DFT results

We ran r2SCAN meta-GGA on Ag<sub>3</sub>ZrF<sub>8</sub> in Pm-3m and found that its interband ε<sub>2</sub> at 3 eV is 1.1 and its interband ε<sub>2</sub> at 5 eV is 0.69.

When MnCo<sub>3</sub>Ga<sub>4</sub> in P4/mmm is calculated with r2SCAN meta-GGA, the interband ε<sub>2</sub> at 0.5 eV is 30, the interband ε<sub>2</sub> at 0.75 eV is 27, the interband ε<sub>2</sub> at 1 eV is 25, the interband ε<sub>2</sub> at 1.25 eV is 23, the interband ε<sub>2</sub> at 1.5 eV is 21 and the interband ε<sub>2</sub> at 2 eV is 18.

We ran r2SCAN meta-GGA on Y<sub>3</sub>Ni<sub>2</sub>Ge<sub>7</sub> in Cmmm and found that its interband ε<sub>2</sub> at 0.5 eV is 72, its interband ε<sub>2</sub> at 0.75 eV is 45, its interband ε<sub>2</sub> at 1 eV is 44, its interband ε<sub>2</sub> at 1.25 eV is 44, its interband ε<sub>2</sub> at 1.5 eV is 35 and its interband ε<sub>2</sub> at 2 eV is 23.

We ran r²SCAN+rVV10 on SrGaAs in Pnma and found that its interband ε<sub>2</sub> at 0.5 eV is 19, its interband ε<sub>2</sub> at 0.75 eV is 12, its interband ε<sub>2</sub> at 1 eV is 6.0, its interband ε<sub>2</sub> at 1.25 eV is 4.3, its interband ε<sub>2</sub> at 1.5 eV is 5.0 and its interband ε<sub>2</sub> at 2 eV is 14.

When TaVB<sub>2</sub> in Amm2 is calculated with r2SCAN meta-GGA, the interband ε<sub>2</sub> at 3 eV is 15 and the interband ε<sub>2</sub> at 5 eV is 11.

We ran r2SCAN meta-GGA on Pd2Cu in P63/mmc and found that its interband ε<sub>2</sub> at 0.5 eV is 90, its interband ε<sub>2</sub> at 0.75 eV is 56, its interband ε<sub>2</sub> at 1 eV is 44, its interband ε<sub>2</sub> at 1.25 eV is 32, its interband ε<sub>2</sub> at 1.5 eV is 27 and its interband ε<sub>2</sub> at 2 eV is 19.

We ran r2SCAN meta-GGA on YCoGa<sub>3</sub> in Pm-3m and found that its interband ε<sub>2</sub> at 0.5 eV is 54, its interband ε<sub>2</sub> at 0.75 eV is 48, its interband ε<sub>2</sub> at 1 eV is 37, its interband ε<sub>2</sub> at 1.25 eV is 28, its interband ε<sub>2</sub> at 1.5 eV is 26 and its interband ε<sub>2</sub> at 2 eV is 28.

We ran r2SCAN meta-GGA on Pd<sub>6</sub>Au<sub>2</sub>Bi in C2/m and found that its interband ε<sub>2</sub> at 3 eV is 11 and its interband ε<sub>2</sub> at 5 eV is 5.6.

We ran r²SCAN+rVV10 on half-Heusler YPtBi and found that its interband ε<sub>2</sub> at 3 eV is 14 and its interband ε<sub>2</sub> at 5 eV is 9.9.

When MoTe2 in Pmn21 is calculated with r²SCAN+rVV10, the interband ε<sub>2</sub> at 0.5 eV is 14, the interband ε<sub>2</sub> at 0.75 eV is 11, the interband ε<sub>2</sub> at 1 eV is 11, the interband ε<sub>2</sub> at 1.25 eV is 10, the interband ε<sub>2</sub> at 1.5 eV is 9.2 and the interband ε<sub>2</sub> at 2 eV is 10.

We ran r2SCAN meta-GGA on Hf<sub>3</sub>Pt<sub>12</sub>In in P4/mmm and found that its interband ε<sub>2</sub> at 0.5 eV is 20, its interband ε<sub>2</sub> at 0.75 eV is 18, its interband ε<sub>2</sub> at 1 eV is 15, its interband ε<sub>2</sub> at 1.25 eV is 19, its interband ε<sub>2</sub> at 1.5 eV is 24 and its interband ε<sub>2</sub> at 2 eV is 42.

We ran r2SCAN meta-GGA on HfZrBiP in P-3m1 and found that its interband ε<sub>2</sub> at 0.5 eV is 54, its interband ε<sub>2</sub> at 0.75 eV is 44, its interband ε<sub>2</sub> at 1 eV is 34, its interband ε<sub>2</sub> at 1.25 eV is 28, its interband ε<sub>2</sub> at 1.5 eV is 22 and its interband ε<sub>2</sub> at 2 eV is 17.

We ran r2SCAN meta-GGA on Hf<sub>2</sub>Zn<sub>3</sub>Al in Pmm2 and found that its interband ε<sub>2</sub> at 0.5 eV is 35, its interband ε<sub>2</sub> at 0.75 eV is 26, its interband ε<sub>2</sub> at 1 eV is 23, its interband ε<sub>2</sub> at 1.25 eV is 23, its interband ε<sub>2</sub> at 1.5 eV is 23 and its interband ε<sub>2</sub> at 2 eV is 16.

We ran r2SCAN meta-GGA on AgZn<sub>2</sub>MnS<sub>4</sub> in I-42m and found that its interband ε<sub>2</sub> at 0.5 eV is 13, its interband ε<sub>2</sub> at 0.75 eV is 8.4, its interband ε<sub>2</sub> at 1 eV is 5.3, its interband ε<sub>2</sub> at 1.25 eV is 3.3, its interband ε<sub>2</sub> at 1.5 eV is 1.4 and its interband ε<sub>2</sub> at 2 eV is 0.52.

When TiSi2 in Pnma is calculated with r2SCAN meta-GGA, the interband ε<sub>2</sub> at 0.5 eV is 51, the interband ε<sub>2</sub> at 0.75 eV is 43, the interband ε<sub>2</sub> at 1 eV is 38, the interband ε<sub>2</sub> at 1.25 eV is 35, the interband ε<sub>2</sub> at 1.5 eV is 31 and the interband ε<sub>2</sub> at 2 eV is 26.

We ran r2SCAN meta-GGA on YTa2Ru2 in I4/mmm and found that its interband ε<sub>2</sub> at 0.5 eV is 73, its interband ε<sub>2</sub> at 0.75 eV is 38, its interband ε<sub>2</sub> at 1 eV is 32, its interband ε<sub>2</sub> at 1.25 eV is 20, its interband ε<sub>2</sub> at 1.5 eV is 18 and its interband ε<sub>2</sub> at 2 eV is 18.